XeF2 adsorbed on Ge(100)-(2×1), with one Cl on each dimer atom, coverage 0.78 per nm², intact
functional: r²SCAN+rVV10
remark: at best metastable, as a reacted form is lower in r2SCAN+rVV10
closest nonbonded contact between adsorbate F and surface Ge: 2.98 Å
largest-magnitude change in Xe-F bond length on adsorption (signed): 0.061 Å

SiF₄ adsorbed on the hydrogen-terminated Si₀.₅Ge₀.₅(100) surface with a (2×1) dimer reconstruction and a single H on each dimer atom, associative (non-dissociative) adsorption at 0.82 nm⁻²
functional: r²SCAN+rVV10
remark: one random arrangement of the alloy
closest nonbonded contact between adsorbate F and surface Ge: 3.33 Å
largest-magnitude change in Si-F bond length on adsorption (signed): 0.005 Å